crystal  case  theory  remark  l = 0 component of the spin population in the atom's PAW augmentation sphere [electrons]
amorphous InGaZnO4 of low density (4.75 g/cm³)  H atom (neighbours Ga at 1.63 Å (which has 3 O), In at 1.89 Å (4 O); nearest O at 2.72 and 2.76 Å) at an O vacancy holding one H (charge 0; as H on metal; the missing O was bonded to 2 In and 1 Ga; nearest metals Ga at 1.7 Å, In at 1.9 Å, Ga at 3.3 Å, In at 3.4 Å and Zn at 3.7 Å)  HSE06 on r2SCAN geometries  a learned potential made the glass; this form is never the stable one in HSE06  0.002